DFT results

* H_i in the interface region of HfO$_2$ on In-terminated InAs(001), 1.8 Å into the InAs from interface 1, the upper cation-terminated (001) face of InAs against HfO2, bonded to 1 O at charge +1, bonded to 1 In at charge -1: HISS (remark: one site in one model; a metastable level in HSE06; the same calculation in HSE06 missed its lab check) E(0/-1) − E$_V$, with E$_V$ of InAs 0.43 eV